Computed values

cubic Nb3Te (321) surface [#223] / r2SCAN meta-GGA / surface energy: 1.8 J/m2
trigonal Hf2ScN3 (10-12) surface [#164] / r2SCAN+rVV10 / surface energy: 1.9 J/m2
trigonal Co2Fe7 (01-13) surface [#164] / r2SCAN meta-GGA / surface energy: 2.6 J/m2
monoclinic Cu2CoSc8 (010) surface [#12] / r2SCAN meta-GGA / surface energy: 1.3 J/m2
rhombohedral InPd4Mn2Sb (0001) surface [#166] / r2SCAN meta-GGA / surface energy: 1.1 J/m2
Ti3TaCo8 [R3m], (10-17) surface / r2SCAN meta-GGA / surface energy: 2.6 J/m2
wurtzite-stannite ZnCu2GeTe4 (010) surface / r2SCAN meta-GGA / surface energy: 0.2 J/m2
La4Mn3RuSi4 [P-4m2], (001) surface / r2SCAN+rVV10 / surface energy: 0.7 J/m2